Simulation summary

DFT-LDA run on Sn2GeSi (R3m), In substituting for Ge, 25% In finished: unit-cell edge length a = 4.224 angstrom, length of lattice vector c = 21.34 angstrom, mean distance between the dopant and its 4 nearest neighbours = 2.608 angstrom, relative variation of the volume per atom = 1.602 %